## Bi2VO5 in Ama2
HSE06 results
calculated Eg^dir: 2.17 eV

## MgSeO4 in Pnma
HSE06 results
calculated Eg^dir: 5.68 eV

## La10Bi8O27 in P1
HSE06 results
calculated Eg^dir: 2.22 eV
calculated fundamental gap including spin–orbit effects: 2.10 eV

## CsGdSiS4 in P212121
HSE06 results
calculated Eg^dir: 3.96 eV
calculated fundamental gap including spin–orbit effects: 3.72 eV